At the r²SCAN level, GaNbGe (Fdd2, orthorhombic) shows a bulk modulus of 148 GPa.
At the r²SCAN level, AlGa7Cu8O16 (P1, triclinic) shows a volume of 12 Å³/atom.